DFT results

| formula | space group | case | functional | remark | result |
|---|---|---|---|---|---|
| reaction SiH4* → SiH3* + H* on Ni/Si-terminated NiSi(111) precovered with 1.3 (Cp) per nm² | - | supercell area of 1.54 nm² | harmonic transition-state theory on rev-vdW-DF2 | this method missed its lab check on clean surfaces' barriers; an adsorbed state may be short-lived; the barrier may be too low, as DFT didn't follow the whole path | log10 k<sub>fwd</sub> (s⁻¹) at 200 °C 10.3; log10 k<sub>fwd</sub> (s⁻¹) at 300 °C 10.3; log10 k<sub>fwd</sub> (s⁻¹) at 400 °C 10.3 |
| SiBrI<sub>3</sub>* → SiBrI<sub>2</sub>* + I* on the Si-terminated tetragonal WSi<sub>2</sub>(112) surface | - | - | rev-vdW-DF2 | not checked against measurements; an adsorbate has partly split | reaction energy E<sub>rxn</sub>, non-interacting separate adsorbates -0.41 eV |
| hexagonal TaSi<sub>2</sub> | P6<sub>2</sub>22, no. 180 | Ge<sub>i</sub> defect | RPBE on r2SCAN geometries | not checked against measurements; it pushes an atom of Si off its site | Ge defect formation energy (reference: elemental bulk Ge) 4.60 eV |
| missing O atom with 2 H atoms added, near the boundary of amorphous Al<sub>2</sub>O<sub>3</sub> on amorphous SiO<sub>2</sub> | - | 0.6 Å from interface 1 on the amorphous Al<sub>2</sub>O<sub>3</sub> side | HISS | one site in one model; a lower structure may be missing; includes a wider rearrangement of the stack; not checked against measurements | reaction energy for defect passivation using H<sub>2</sub> molecules as source or sink of atoms, Fermi level at the middle of the amorphous Al<sub>2</sub>O<sub>3</sub> band gap (exothermic negative) -1.42 eV |
| tungstenite (WS<sub>2</sub>) | P6<sub>3</sub>/mmc, no. 194 | Mg<sub>W</sub> defect | DD-RSH-CAM | - | d<sub>NN</sub>(Mg–S) at q = 0 2.47 angstrom; displacement of Mg from the lattice site in charge state 0 0.02 angstrom; d<sub>NN</sub>(Mg–S) at q = -1 2.47 angstrom; displacement of Mg from the lattice site in charge state -1 0.03 angstrom |
| a-InGaZnO (In:Ga:Zn = 2:1:1) | - | O atom (bonded to 1 Ga and 2 Zn; 3.35 Å from the defect) at an O vacancy (charge 0; the missing O was bonded to 3 In and 1 Zn; nearest metals Zn at 1.7 Å, In at 1.8 Å, In at 2.2 Å, In at 2.6 Å and Zn at 3.5 Å) | DFT-r2SCAN | not checked against measurements; a learned potential made the glass; with the core hole its sign may differ | O 1s binding energy shift without final-state effects, relative to the O average in the defect-free film -0.05 eV; initial-state ΔBE(O 1s) vs. the same atom without the defect 0.17 eV |
| elementary step C<sub>2</sub>H<sub>4</sub>* → 2CH<sub>2</sub>* on Ti<sub>5</sub>Si<sub>3</sub>(0001) (Si/Ti-terminated) | - | - | RPBE//rev-vdW-DF2 | not checked against measurements; its magnetic state may differ from rev-vdW-DF2's; the program warned about an electronic state | reaction energy E<sub>rxn</sub>, non-interacting separate adsorbates -0.17 eV |
| α-Al2O3 | R-3c | F on O's site next to a vacancy of O, charge +1, atom: F with 4 Al at 1.92 to 2.17 Å, part of the defect | DFT-r2SCAN | - | net Bader charge on F in the ground state -0.95 e |
| the gas-phase reaction PtCl2 → PtCl + Cl | - | - | a collision-limit estimate on ωB97M-V//PBE0-D3(BJ) with Lindemann falloff | not checked against measurements; spin-orbit coupling is treated only roughly; the program warned about an electronic state | log10 of the upper limit to the rate constant in s⁻¹ at 300 °C in 100 Pa of N<sub>2</sub> -18.5 |
| NaCl-type GaN with 8.33% Ca and 8.33% Si substitution on the cation sublattice | - | zero stress, one Ga<sub>40</sub>Ca<sub>4</sub>Si<sub>4</sub>N<sub>48</sub> special quasirandom structure (SQS) | DFT (LDA) | the same calculation in r2SCAN+rVV10 missed its lab check | total energy difference with respect to the wurtzite phase 671.7 meV per formula unit |
| NH<sub>3</sub> on Ru(0001) | - | - | rev-vdW-DF2 | this method missed its lab check | ΔE<sub>ads</sub> (negative for stable adsorption) -1.19 eV |
| F-covered Re(0001) (8.6 F atoms per nm² on the terrace) | - | etch step *ReF5 + *F → ReF6(g) (the Re is an adatom, and takes F from the terrace), 1.05 nm² supercell | rev-vdW-DF2//r2SCAN+rVV10 | not checked against measurements; the open-shell product is less sure | maximum energy climb along the path through desorption, from any state to a later one 2.36 eV |